DFT results

a free-standing (011) film of 4 cation layers cut from polar orthorhombic (Pca21) HfO2, polar axis c, with 3 H2O taken up on each face and 1 × (H⁺ taken off on the positive face and H⁺ added on the negative face) per 37 Å² cell by r2SCAN+rVV10 (remark: not checked against measurements) -> surface energy σ (mean of both faces, relative to the crystal and free H2O at 0 K) -0.1 J/m^2, energy with respect to the bulk monoclinic (P21/c) phase and isolated H₂O at 0 K -16.6 meV per cation, energy of the parent bulk crystal relative to the bulk monoclinic (P21/c) phase 44.8 meV per cation, H₂O uptake energy per cell with respect to the clean slab (negative values favor uptake) -10.344 eV
M-phase (P21/c) Hf₀.₅Zr₀.₅O₂ (100) film with 6 layers of metal ions and vacuum on both sides, Hf and Zr in alternate planes, at -1.5% biaxial strain, bare by PBEsol on r2SCAN+rVV10 geometries (remark: not checked against measurements) -> surface energy σ (mean of both faces, relative to the equally strained crystal) 1.7 J/m^2, E − E_bulk(monoclinic P21/c, unstrained) 501.5 meV per cation, parent-crystal energy at the film's strain, referenced to the bulk monoclinic P21/c phase at zero strain 17.8 meV per cation, absolute value of the vacuum-level discontinuity across the film 0.00 eV
free-standing (001) slab of antipolar orthorhombic (Pbca) ZrO₂ with 6 cation layers, indexed on a 10.1 × 5.3 × 5.1 Å cell, in-plane lattice relaxed, with areas as cut, bare by PBEsol on r2SCAN+rVV10 geometries (remark: not checked against measurements) -> surface energy σ (mean of both faces) 1.7 J/m^2, E − E(bulk monoclinic P21/c) 502.8 meV per cation, energy of the parent bulk crystal relative to the bulk monoclinic (P21/c) phase 41.0 meV per cation, absolute value of the vacuum-level discontinuity across the film 0.00 eV